First-principles data

- SiMe3Cl adsorbed on α-cristobalite SiO2(101) with 4.9 Si-H per nm², coverage 0.61 per nm², intact: r2SCAN+rVV10 net Bader charge on the adsorbate 0.01 e, vacuum level shift on adsorption -0.27 eV